We ran r²SCAN on glassy Al2O3–TiO2–HfO2–Lu2O3 (32.4 mol% Al2O3, 41.4 mol% TiO2, 20.7 mol% HfO2, 5.5 mol% Lu2O3) (remark: a learned potential made the glass) and found that its static relative permittivity is 16.4. When glassy Si0.43Al0.37Ca0.2O0.86N0.5 is calculated with r²SCAN (remark: a learned potential made the glass), the static relative permittivity is 8.95. We ran r²SCAN on glassy SnO2–In2O3–ZrO2 (63 mol% SnO2, 21.2 mol% In2O3, 15.8 mol% ZrO2) (remark: a learned potential made the glass) and found that its static relative permittivity is 16.2. We ran r²SCAN on glassy Al2O3–ZrO2–HfO2 (48.1 mol% Al2O3, 40 mol% ZrO2, 11.9 mol% HfO2) (remark: a learned potential made the glass) and found that its static relative permittivity is 14.1.